First-principles data

Compound, Theory, Ground-state charge for electron chemical potential at midgap [e]
single Ge atom adsorbed on a suspended h-BN monolayer, rev-vdW-DF2, 0.00